With r2SCAN+rVV10, we obtain for Ca$_4$ScTe$_5$ [I4/mmm, no. 139] an unscreened Drude ħω_p of 1.95 eV, a minimum unscreened ħω_p over polarizations of 0.72 eV, a lowest plasmon energy of 14.43 eV, an onset of interband transitions of 0.61 eV, a percentage of solar radiation absorbed by an opaque slab of 77 % and a luminous transmittance T$_{lum}$ for a 10 nm thin film of 84 %.
Calculations on CsHoMnCl6 [P312] with r2SCAN+U+rVV10 yield an effective valence band density of states (300 K) of 7.5e+20 cm⁻³, a splitting between the top valence band and the next same-spin band of 0.00 eV and a separation of the valence-band edges of the two spin channels of 1.05 eV.
Calculations on Rh$_{12}$Sb$_7$Y$_2$ [P-3, no. 147] with DFT-r2SCAN yield an antimony 5p occupation number per atom of 3.2 and an E$_F$-referenced center of mass of the occupied Sb 5p partial DOS of -4.53 eV.
With r2SCAN+rVV10, we obtain for BrCl [Cmcm] a single-crystal elastic constant C11 of 18.3 GPa, a single-crystal elastic constant C12 of 6.1 GPa, a single-crystal elastic constant C13 of 6.9 GPa, a single-crystal elastic constant C22 of 16.9 GPa, a single-crystal elastic constant C23 of 15.0 GPa and a single-crystal elastic constant C33 of 37.8 GPa.